Within optB86b-vdW on r2SCAN geometries, vanadium diffusion via vacancies in Ti₂N (dititanium nitride) (P4₂/mnm, tetragonal) (substitutional on the Ti site, paired with V_Ti) (remark: not checked against measurements; activation energies built on it missed their lab check) is found to have a migration barrier (in all three dimensions) of 2.77 eV and a top of the highest hop in which the guest moves (above the lowest guest-vacancy pair) of 2.77 eV. Sn migration by the vacancy mechanism in NiSi2 (Fm-3m) (on Si's site, paired with a vacancy of Si) was studied in DFT-r2SCAN (remark: not checked against measurements; an upper bound; activation energies built on it missed their lab check), where its migration barrier (in all three dimensions) equals 1.48 eV and its top of the highest hop in which the guest moves (above the lowest guest-vacancy pair) equals 0.81 eV. Ag migration by the vacancy mechanism in RhSi (Pnma) (on Rh's site, paired with a vacancy of Rh, axes b < a < c) was studied in DFT-r2SCAN (remark: not checked against measurements; an upper bound; activation energies built on it missed their lab check), where its migration barrier (along [010]) equals 3.18 eV, its upper bound on the migration barrier (within the (001) plane) equals 3.32 eV, its upper bound on the migration barrier (in all three dimensions) equals 3.40 eV and its top of the highest hop in which the guest moves (above the lowest guest-vacancy pair) equals 2.36 eV. Within RPBE on r2SCAN geometries, Ir diffusion via vacancies in NbAl₃ (niobium trialuminide) (I4/mmm, tetragonal) (substitutional on the Al site, paired with V_Al) (remark: not checked against measurements; activation energies built on it missed their lab check) is found to have a migration barrier (within the (001) plane) of 1.73 eV, a upper bound on the migration barrier (in all three dimensions) of 1.83 eV and a top of the highest hop in which the guest moves (above the lowest guest-vacancy pair) of 1.73 eV. diffusion of the B interstitial or interstitialcy along the Σ19 (331)[1-10] symmetric tilt grain boundary in diamond-cubic Si (charge 0) was studied in DFT-PBEsol (remark: not checked against measurements; a filled level lies in the conduction band, so the defect's own charge may not be the cell's), where its migration barrier (along [11-6]) equals 1.37 eV, its migration barrier in the easiest direction minus the bulk's equals 0.20 eV and its migration barrier in the easiest direction minus the bulk's, plus the segregation energy equals -0.34 eV. diffusion of the pair of substitutional Cu and a vacancy on Ta sites along the (10-13) twin boundary in WC-type TaN was studied in DFT-r2SCAN (remark: not checked against measurements), where its migration barrier (along [1-210]) equals 2.38 eV and its migration barrier (along [30-3-2]) equals 5.31 eV. Within PBEsol on r2SCAN geometries, Hf diffusion via vacancies in TiC (titanium(IV) carbide) (Fm3̄m, cubic) (substitutional on the Ti site, paired with V_Ti) (remark: not checked against measurements; a lower path may be missing; activation energies built on it missed their lab check) is found to have a migration barrier (in all three dimensions) of 6.33 eV and a top of the highest hop in which the guest moves (above the lowest guest-vacancy pair) of 6.07 eV. Within DFT-PBEsol, Au diffusing interstitially in zircon (ZrSiO₄) (path: the lowest for long-range travel along one line, charge -1) (remark: not checked against measurements) is found to have a migration barrier of 0.36 eV. Fe migration by the vacancy mechanism in Ti3SiC2 (P63/mmc) (on Si's site, paired with a vacancy of Si) was studied in optB86b-vdW on r2SCAN geometries (remark: not checked against measurements; a lower path may be missing; activation energies built on it missed their lab check), where its migration barrier (within the (001) plane) equals 0.84 eV and its top of the highest hop in which the guest moves (above the lowest guest-vacancy pair) equals 0.52 eV. Within PBEsol on r2SCAN geometries, Ta diffusion via vacancies in IrO₂ (iridium(IV) oxide) (P4₂/mnm, tetragonal) (substitutional on the Ir site, paired with V_Ir) (remark: not checked against measurements; a lower path may be missing; activation energies built on it missed their lab check) is found to have a migration barrier (along [001]) of 5.45 eV, a upper bound on the migration barrier (in all three dimensions) of 5.52 eV and a top of the highest hop in which the guest moves (above the lowest guest-vacancy pair) of 3.41 eV. diffusion of the pair of substitutional As and a vacancy on Si sites along the (103)[010] symmetric tilt grain boundary in C11b WSi2 was studied in DFT-PBEsol (remark: not checked against measurements), where its migration barrier (along [010]) equals 1.63 eV, its migration barrier (along [-301]) equals 2.10 eV, its migration barrier in the easiest direction minus the bulk's equals 0.64 eV and its migration barrier in the easiest direction minus the bulk's, plus the segregation energy equals -0.47 eV. He diffusing interstitially in zinc-blende boron nitride (path: the lowest for long-range travel, charge 0) was studied in DFT-HSE06 (remark: not checked against measurements), where its migration barrier equals 2.45 eV, its migration volume (positive if pressure raises the barrier) equals 1.5 Å³, its slope of the migration barrier with tensile biaxial strain in the (001) plane equals -59 meV/%, its slope of the migration barrier with tensile strain under uniaxial stress along [110] (minimum over orientations) equals -100 meV/% and its slope of the migration barrier with tensile strain under uniaxial stress along [110] (maximum over orientations) equals 40 meV/%. diffusion of the pair of substitutional B and a vacancy on Si sites along the Σ5 (310)[001] symmetric tilt grain boundary in fluorite CoSi2 was studied in DFT-r2SCAN (remark: not checked against measurements; a lower path may exist), where its migration barrier (along [001]) equals 3.09 eV, its migration barrier (along [1-30]) equals 3.20 eV, its migration barrier in the easiest direction minus the bulk's equals 1.68 eV and its migration barrier in the easiest direction minus the bulk's, plus the segregation energy equals -1.03 eV. Ag diffusing interstitially in α-beryllium monoxide (path: the lowest for long-range travel within one plane, charge 0) was studied in DFT-PBEsol (remark: not checked against measurements), where its migration barrier equals 1.42 eV. Within DFT-PBEsol, diffusion of the pair of substitutional Ta and a vacancy on Ni sites along the Σ5 (310)[001] symmetric tilt grain boundary in CsCl-type NiAl (remark: not checked against measurements; a lower path may exist) is found to have a migration barrier (along [001]) of 2.14 eV, a migration barrier (along [1-30]) of 4.86 eV, a migration barrier in the easiest direction minus the bulk's of -0.48 eV and a migration barrier in the easiest direction minus the bulk's, plus the segregation energy of -2.65 eV. Within DFT-PBEsol, Ni migration by the vacancy mechanism in rock-salt TaC (Fm-3m) (path: the lowest for long-range travel, on Ta's site, paired with a vacancy of Ta) (remark: not checked against measurements) is found to have a migration barrier of 3.94 eV.